We ran r²SCAN+rVV10 on the reaction OH* + N2H4 → NHNH2* + H2O (surface group's replacement) on hydroxylated wurtzite ZnO(0001), with 5.6 bridging OH per nm² (1.08 nm² cell) (remark: the polar slab has an unscreened field) and found that its Bader charge of the reacting O atom at the transition state is -1.27 e, its Bader charge of the reacting N atom at the transition state is -0.82 e and its Bader charge of the reacting H atom at the transition state is 0.56 e.

We ran r²SCAN+rVV10 on the reaction O-H* + ZrCp(NMe2)3 → O-Zr(C5H5)(NMe2)2* + HNMe2 (first ligand exchange) on hydroxylated β-Ga2O3(010), with 5.8 terminal OH and 5.8 bridging OH per nm² (1.37 nm² cell) and found that its Bader charge of the reacting O atom at the transition state is -1.32 e, its Bader charge of the reacting H atom at the transition state is 0.58 e, its Bader charge of the reacting Zr atom at the transition state is 2.33 e and its Bader charge of the reacting N atom at the transition state is -1.23 e.

We ran r²SCAN+rVV10 on the etch step HBr(g) → Br (on 1 Zr) + H (on 1 O), with the surface's Zr-F and Zr-F formed, and O-Zr and Zr-F parted (HBr splitting its H-Br bond, starting over Zr and O) on fluorinated monoclinic ZrO2(-111) carrying 18.0 F per square nanometre (computational cell spanning 1.33 nm² in the surface plane) (remark: the saddle covers only a later part of the step; the surface is metastable, as it has a lower form; charges from the smooth valence density) and found that its Bader charge of the reacting O atom at the transition state is -1.29 e, its Bader charge of the reacting Zr atom at the transition state is 2.72 e, its Bader charge of the reacting Br atom at the transition state is -0.41 e and its Bader charge of the reacting H atom at the transition state is 0.46 e.

When the reaction O-H* + Mn(iPr-amd)2 → O-Mn(iPr-amd)* + HiPr-amd (first ligand exchange; iPr-amd = N,N'-diisopropylacetamidinato) on hydroxylated monoclinic HfO2(-111) with 2.3 terminal and 2.3 bridging OH/nm² (cell cross-section 1.31 nm² parallel to the surface) is calculated with r²SCAN+rVV10 (remark: crowded by its periodic images), the Bader charge of the reacting O atom at the transition state is -1.32 e, the Bader charge of the reacting H atom at the transition state is 0.57 e and the Bader charge of the reacting Mn atom at the transition state is 1.42 e.